r²SCAN predicts that La/F co-substituted polar orthorhombic HfO2, La at 6.25% of the cation sublattice and F at 3.12% of the anion sublattice (zero stress, one Hf30La2O62F2 special quasirandom structure (SQS)) (remark: not checked against measurements) has a calculated band gap (counting any defect levels) of 4.90 eV.